Computed values

Q: What does PBE give for RbSbCl6 [P4_2/mcm]?
A: The net magnetization is 0.00 Bohr magnetons per atom.

Q: What does r2SCAN give for CsNaTa2O6 [Fm-3m]?
A: The net magnetization is 0.00 Bohr magnetons per atom.

Q: What does r2SCAN0 give for CsB2F7 [Pc]?
A: The net magnetization is 0.00 Bohr magnetons per atom.

Task: estimate the r2SCAN result for Cr2NbWO8 [C2].
Answer: net magnetization 0.58 Bohr magnetons per atom